With HSE06 on r2SCAN+rVV10 geometries, we obtain for rock-salt AlN co-doped with 16.7 at.% Zn and 16.7 at.% Si (cation basis) (stress-free, one quasi-random Al32Zn8Si8N48 cell) (remark: not checked against measurements) a ΔEv relative to wurtzite (anion alignment) of 0.15 eV and a conduction band minimum relative to that of the wurtzite phase, anion-aligned of 0.44 eV.
Calculations on the reaction Mo((CH3)3CN)2(CH3NCH2)(N(CH3)2)* → Mo((CH3)3CN)2(N(CH3)2)* + CH3NCH2* on Si-terminated tetragonal MoSi2(112) with r2SCAN+rVV10//rev-vdW-DF2 (remark: this method puts whole depositions too far uphill) yield an energy change of the surface reaction, each species adsorbed on its own of -1.30 eV.
Calculations on the AlCl⁺ + NH3 + 2e⁻ channel in electron ionization of gas-phase AlCl(NH3) with PBE0-D3(BJ)//ωB97X-D3(BJ) (remark: not checked against measurements) yield a thermochemical onset at 0 K of 9.64 eV.
With transition-state theory on optB88-vdW//r2SCAN+rVV10, we obtain for the reaction [C5H7O2]* + Mo(MeCp)(CO)2(NO) → [C5H7O2]Mo(MeCp)(CO)(NO)* + CO (Mo(MeCp)(CO)2(NO) = dicarbonyl(methylcyclopentadienyl)(nitrosyl)molybdenum) at a full inhibitor layer of acetylacetone (enol) (bound by Hacac → C5H7O2* + ½ H2; 3.4 per nm²), less one molecule per cell, on clean TiN (100) facet (1.78 nm² cell, gas at 10 Pa) (remark: not checked against measurements; an unconfirmed saddle; with estimated vibrations) a common logarithm of the forward reaction rate coefficient (per second, from the adsorbed state) at 250 °C of -8.3.